First-principles data

According to binary-encounter-Bethe (BEB) theory on Hartree-Fock orbitals with an ωB97M-V threshold, gaseous CoCl2(AsH3) (name: (arsine)dichlorocobalt) (remark: not checked against measurements; Hartree-Fock's electronic state may differ from DFT's) has a total electron-impact ionization cross section at 10 eV of 0.0274 Å², a total electron-impact ionization cross section at 12 eV of 0.292 Å², a total electron-impact ionization cross section at 15 eV of 2.01 Å², a total electron-impact ionization cross section at 20 eV of 5.36 Å², a total electron-impact ionization cross section at 30 eV of 9.71 Å² and a total electron-impact ionization cross section at 50 eV of 13.2 Å².
According to binary-encounter-Bethe (BEB) theory on Hartree-Fock orbitals with an ωB97M-V threshold, gaseous WSCl (name: chlorosulfidotungsten) (remark: not checked against measurements; Hartree-Fock's electronic state may differ from DFT's) has a total electron-impact ionization cross section at 10 eV of 0.106 Å², a total electron-impact ionization cross section at 12 eV of 0.566 Å², a total electron-impact ionization cross section at 15 eV of 2.34 Å², a total electron-impact ionization cross section at 20 eV of 5.30 Å², a total electron-impact ionization cross section at 30 eV of 8.77 Å² and a total electron-impact ionization cross section at 50 eV of 11.2 Å².